Compound, Space group, System, Functional, Remark, Result
one Cd atom on free-standing pristine monolayer 1H-MoSe2, -, "where it lands, in a periodic sheet of 81 atoms", r2SCAN+rVV10, -, highest filled level relative to the vacuum (on the atom's side) -5.45 eV; lowest empty level relative to the vacuum (on the atom's side) -4.03 eV
"dicobalt hexacarbonyl tert-butylacetylene adsorbed on Ru(0001), with a full layer of H in fcc hollows", -, "coverage 0.63 per nm², intact", r2SCAN+rVV10, -, deformation energy of the surface 0.01 eV; deformation energy of the adsorbate 0.01 eV; interaction energy of the deformed adsorbate and surface -0.91 eV; nonlocal dispersion term of the adsorption energy -0.79 eV
gas-phase reaction Ir(acac)3 + H2 → IrH(acac)2 + Hacac, -, acac: acetylacetonato, PBE0-D3(BJ), not checked against measurements; oxidative addition wasn't searched, "activation enthalpy at 298 K (one step, from separated reactants) 171.2 kJ/mol; activation entropy at 298 K and 1 bar (one step, from separated reactants) -92 J/(mol K)"
Pca2₁ ZrO2 with 6.25% Ce on the cation sites, -, "clamped to the polar phase's (111) plane at -2% biaxial strain, in its own lowest orientation, one quasi-random Zr30Ce2O64 cell", r2SCAN+rVV10, -, volume per cation site 33.65 Å³; mean in-plane stress (positive if tensile) -7.7 GPa
beta-Si3N4, -, "complex formed by a carbon substitutional on silicon and interstitial hydrogen (C(Si)–H(i)), net spin 1 μB at charge 0 and 0 μB at charge -1, in a metastable form at charge 0", HSE, it has rearranged away from the named sites; one charge is never the lowest (negative U), transition level above valence band (0/-1) 1.75 eV; transition level below conduction band (0/-1) 4.01 eV
the reaction Al(C2H5)Cl* → Al(C2H5)* + Cl* on Al/Sc-terminated Al3Sc(111), -, -, rev-vdW-DF2, this method puts whole depositions too far uphill, reaction energy (each species adsorbed separately) 0.04 eV
"SrTiO3 (perovskite, 8 f.u. cell, 4 Ba in place of Sr)", -, "one quasi-random cell, (001) film at 0% biaxial strain, space group Cc", r2SCAN+rVV10, not checked against measurements; for one orientation of the dopants, mean bond length of Sr 2.764 Å; shortest bond of Sr 2.677 Å; effective coordination number of Sr 11.8; largest displacement of Sr from its ideal site 0.10 Å; mean bond length of Ba 2.814 Å; shortest bond of Ba 2.743 Å
disordered RuO2 adlayer on Ru(0001) with surface OH coverage of 3.8 per nm² (model of native RuOx on Ru), -, "reaction O-[C3H9Si]* + Hf(NMe2)4 → O-Hf(NMe2)3* + [C3H9Si]NMe2 (Hf(NMe2)4 = tetrakis(dimethylamido)hafnium) at a full inhibitor layer of (dimethylamino)trimethylsilane (bound by SiMe3(NMe2) + H* → SiC3H9* + C2H7N; 2.5 per nm²), 1.57 nm² cell, gas at 10 Pa", transition-state theory on optB88-vdW//r2SCAN+rVV10, "not checked against measurements; a structure isn't fully relaxed; an upper limit; from a constrained structure, not a true saddle; its electronic state is in doubt; one patch of a glass that a learned potential made; the final products' energy is unknown; the true top may be higher; with estimated vibrations", "log10 of the net rate per site in s⁻¹, ignoring competing reactions (150 °C) -24.8; log10 of the net rate per site in s⁻¹, ignoring competing reactions (250 °C) -21.1; log10 of the net rate per site in s⁻¹, ignoring competing reactions (350 °C) -18.5"
gaseous NbI4, -, -, ωB97X-D3(BJ), -, dipole moment 0.01 D
HF attack on a SiH2(OH)-Ge(GeH3)3 cluster representing SiGe with Si–Ge bond rupture in aqueous medium, -, "3 further explicit waters, etchant at 1 mol/L, associative path", ωB97M-V/C-PCM//B3LYP-D4, "this method missed its lab check; in ωB97M-V/SMD it lies below a neighboring minimum, so is no barrier from that side", "Gibbs energy of the second transition state relative to the separated reactants (Si-Ge breaks, 25 °C) 59.4 kJ/mol"
OH-covered amorphous SiO2 (4.1 nm⁻²), -, "etch step (*O)3SiF + HF(g) → (*O)2SiF2 + *OH (HF breaking the Si-O back bond), at a site where one Si atom starts bonded to F at 1.58, O at 1.60, O at 1.61, O at 1.63 Å, 1.45 nm² cell", rev-vdW-DF2//r2SCAN+rVV10, "r2SCAN+rVV10 missed its lab check on barriers; one patch of a glass that a learned potential made; one site of one small amorphous model; the reference surface relaxed to a lower form; the surface is metastable, as it has a lower form", activation barrier (from the adsorbed state) 1.22 eV; transition-state energy (relative to the separated reactants) 0.79 eV; reverse barrier 2.09 eV
MgO, Fm-3m, "Li on Mg's site next to a vacancy of Mg, in its lowest form at each charge", HSE, the supercell may bias an open shell's anisotropy; a charge isn't stable at this strain; not checked against measurements, transition level above the valence band top at +2% biaxial strain in the (001) plane in the most favourable orientation (0/-1) 1.350 eV
β-NbPt3, -, "r2SCAN structure, axes a < b < c", r2SCAN + Boltzmann transport with a constant relaxation time, this method missed its lab check on Hall coefficients for a constant mean free path; the mean Hall coefficient's sign depends on the scattering that is assumed; so anisotropic that a polycrystal's value can lie far from the mean, ordinary weak-field Hall coefficient at 295 K (negative if electron-like) (averaged over directions) 2.07 ×10⁻¹⁰ m³/C
Y-doped wurtzite GaN with Y on 33.3% of cation sites, -, "(0001) film at +2% biaxial strain, one quasi-random Ga32Y16N48 cell", r2SCAN+rVV10, -, mean Born effective charge of Ga (perpendicular to c) 2.75 e; mean Born effective charge of Ga (along c) 2.78 e; mean Born effective charge of Y (perpendicular to c) 3.15 e; mean Born effective charge of Y (along c) 3.52 e; mean Born effective charge of N (perpendicular to c) -2.88 e; mean Born effective charge of N (along c) -3.03 e
the gas-phase dissociative electron attachment e⁻ + Mo(NtBu)H2 → Mo(NtBu)H + H⁻, -, -, B2GP-PLYP-D3(BJ)//ωB97X-D3(BJ), not checked against measurements, thermochemical threshold energy at 0 K 2.31 eV
gas-phase dissociation Mo(dmae) → Mo + dmae, -, dmae: 2-dimethylaminoethoxo, CCSD(T)//ωB97X-D3(BJ), not checked against measurements, bond dissociation energy at 0 K 3.45 eV
the gas-phase ion-pair formation e⁻ + MoO2(OMe)2 → MoO2(OMe)⁻ + OCH3⁺ (rearranged) + e⁻, -, -, r2SCAN-D4//ωB97X-D3(BJ), not checked against measurements, thermochemical threshold energy at 0 K 9.99 eV
"wurtzite AlN alloyed with Y at 25% of cation sites, with Y filling contiguous (0001) planes in turn", -, "stress-free, Al36Y12N48 cell", DFT-LDA, not checked against measurements, lattice constant a 3.223 Å; lattice constant c 5.257 Å
wurtzite GaN with Lu on 8.33% of the cation sites, -, "stress-free, one quasi-random Ga44Lu4N48 cell", r2SCAN+rVV10, -, effective coordination number of Ga 4.0; mean bond length of Ga 1.951 Å; effective coordination number of Lu 4.0; mean bond length of Lu 2.144 Å; effective coordination number of N 3.9; mean bond length of N 1.959 Å
the gas-phase dissociative ionization e⁻ + In(SiH3) → In⁺ + SiH3 + 2 e⁻, -, -, ωB97M-V//ωB97X-D3(BJ), not checked against measurements, thermochemical threshold energy at 0 K 7.83 eV
amorphous HfO2 with 6.7×10¹⁴ OH/cm², -, "reaction Hf(NMe2)4 → HfC8H24N4(H)* (in which the surface's O-H bond parts, with what it took from the surface in brackets; Hf(NMe2)4 = tetrakis(dimethylamido)hafnium) at a full inhibitor layer of methanesulfonic acid (bound by MeSO3H + OH* → CH3SO3* + H2O; 4.2 per nm²), 1.19 nm² cell, gas at 10 Pa", transition-state theory on r2SCAN+rVV10, not checked against measurements; one patch of a glass that a learned potential made; other bonds change too; with estimated vibrations, log10 of the prefactor of the reaction from the adsorbed state in s⁻¹ (250 °C) 15.5; log10 of the rate constant of the reaction from the adsorbed state in s⁻¹ (250 °C) -0.4
bare Cu(111), -, "reaction C4H10O3P* + H2O → BuPO3H2 + OH* at a full inhibitor layer of butylphosphonic acid (bound by BuPO3H2 → PC4H10O3* + ½ H2; 5.4 per nm²), 1.48 nm² cell, gas at 10 Pa", transition-state theory on rev-vdW-DF2//r2SCAN+rVV10, r2SCAN+rVV10 missed its lab check on layers' densities and losses; includes a rearrangement of the surface; other bonds change too, "log10 of the net rate per site in s⁻¹, ignoring competing reactions (150 °C) -8.6; log10 of the net rate per site in s⁻¹, ignoring competing reactions (250 °C) -6.1; log10 of the net rate per site in s⁻¹, ignoring competing reactions (350 °C) -4.9; log10 of the net rate per site in s⁻¹, ignoring competing reactions (450 °C) -4.1"
"Pca2₁ ZrO2 with 3.12% Ba on cation sites, compensated by vacancies on 1.56% of O sites", -, "(001) film at -2% biaxial strain, one quasi-random Zr31BaO63 cell, uniform polarization reversal through the tetragonal structure", HSE06 on r2SCAN+rVV10 geometries, not checked against measurements; the reversed state isn't stable, barrier to reach the tetragonal phase 38.3 meV per formula unit
amorphous In-Ga-Zn oxide (In:Ga:Zn = 1:2:1), -, "Ga atom (bonded to 4 O; 3.67 Å from the defect) at an O vacancy (charge 0; the missing O was bonded to 2 Ga and 1 Zn; nearest metals Zn at 1.6 Å, Ga at 1.6 Å, Ga at 1.6 Å, Ga at 3.1 Å and Ga at 3.3 Å)", r²SCAN, not checked against measurements; a learned potential made the glass; with the core hole its sign may differ, initial-state Ga 1s binding-energy shift (relative to its element's mean in the defect-free film) 0.06 eV; initial-state Ga 1s binding-energy shift (relative to the same atom without the defect) -0.09 eV